Simulation summary

We ran PET-OMat-S (machine-learned potential) on Al1 Ga3 In2 P6 (Cm) and found that its V/N is 22.6 Å³ per atom. We ran MACE-MPA-0 (machine-learned potential) on MnFePtNi (P4mm) and found that its V/N is 13.5 Å³ per atom. We ran PBE on Al3 Ga3 O12 W1 (R3) (at 6 GPa) and found that its V/N is 9.6 Å³ per atom. We ran PBEsol on Ga1 In2 N5 Sc2 (R3m) (-0.5% isotropic strain within the (0001) plane) and found that its V/N is 11.3 Å³ per atom. When monoclinic InSe (C2/m) is calculated with PBE+D3(BJ), the V/N is 25.7 Å³ per atom. When HfZrTa3NbC6 (Cm) (+0.75% uniaxial strain along [001]) is calculated with SevenNet-0 (machine-learned potential), the V/N is 11.8 Å³ per atom. We ran PBEsol on Co1 Fe2 Ni1 (P4/mmm) (+0.5% isotropic strain within the (100) plane) and found that its V/N is 11.0 Å³ per atom. When CoPtPd2Si4 (Pm) is calculated with PBE, the V/N is 14.3 Å³ per atom.